We ran DFT-r2SCAN on CaMg2Cu3 in P63/mmc and found that its ΔE_f is -0.03 eV atom⁻¹. When BaSr7Mo8O24 in P2 is calculated with r2SCAN+U, the ΔE_f is -2.63 eV atom⁻¹. We ran r2SCAN+U on K2CaVF6 in Fm-3m and found that its ΔE_f is -3.39 eV atom⁻¹. We ran DFT-r2SCAN on Ru5Al6Ge in Immm and found that its ΔE_f is -0.64 eV atom⁻¹. We ran DFT-r2SCAN on CaAcMg2 in Fm-3m and found that its ΔE_f is -0.10 eV atom⁻¹. We ran r2SCAN+U+rVV10 on AgPb2MnCl8 in P2/m and found that its ΔE_f is -1.15 eV atom⁻¹. We ran DFT-r2SCAN on BaPt4Au8 in I4/mmm and found that its ΔE_f is -0.24 eV atom⁻¹. When BaMg3Zn in P63/mmc is calculated with DFT-r2SCAN, the ΔE_f is -0.03 eV atom⁻¹. When Np2O2BrCl in P4mm is calculated with DFT-r2SCAN, the ΔE_f is -3.07 eV atom⁻¹. When RaTiSi2O7 in P-1 is calculated with DFT-r2SCAN, the ΔE_f is -3.20 eV atom⁻¹. We ran r2SCAN+rVV10 on Ca2HgCl6 in C2/m and found that its ΔE_f is -2.11 eV atom⁻¹. When MgRhGa in P-62m is calculated with DFT-r2SCAN, the ΔE_f is -0.53 eV atom⁻¹. We ran r2SCAN+rVV10 on KGdTeSe in R3m and found that its ΔE_f is -1.82 eV atom⁻¹. When WNiPt14 in P4/mmm is calculated with DFT-r2SCAN, the ΔE_f is -0.12 eV atom⁻¹. When Eu2Pt3Sn5 in Cmc21 is calculated with DFT-r2SCAN, the ΔE_f is -0.81 eV atom⁻¹. We ran DFT-r2SCAN on NbSb2 (niobium diantimonide) in C2/m and found that its ΔE_f is -0.32 eV atom⁻¹. We ran DFT-r2SCAN on MgNi3Rh3P4 in P-6m2 and found that its ΔE_f is -0.69 eV atom⁻¹. We ran DFT-r2SCAN on Na3U3TaN8 in R-3m and found that its ΔE_f is -1.19 eV atom⁻¹. We ran DFT-r2SCAN on LaSc2Co in P4/mmm and found that its ΔE_f is -0.12 eV atom⁻¹. When BaIn2Ga in Amm2 is calculated with DFT-r2SCAN, the ΔE_f is -0.44 eV atom⁻¹. When ScPuF6 in Fm-3m is calculated with DFT-r2SCAN, the ΔE_f is -4.13 eV atom⁻¹. We ran DFT-r2SCAN on ordered YGe0.25Si0.75 in Pmm2 and found that its ΔE_f is -0.91 eV atom⁻¹. When IrAsCl2 in P3m1 is calculated with r2SCAN+rVV10, the ΔE_f is -0.67 eV atom⁻¹. We ran r2SCAN+rVV10 on Au2TlP in I-42d and found that its ΔE_f is -0.01 eV atom⁻¹.